Compound; Space group; Theory; Result; observed
rhombohedral molybdenum diboride; -; phonons alone in r2SCAN, at 300 K; "electron mean free path λ at room temperature (r2SCAN, with any SOC correction) 9.6 nm; resistivity due to electron-phonon scattering at room temperature 9.83 μΩ·cm"; MoB2 (phase not stated): resistivity 45 μΩ cm (293 K)
ordered Ga0.25Al0.75N; Pm, monoclinic; r2SCAN; ion-clamped dielectric constant (r²SCAN) 4.47; -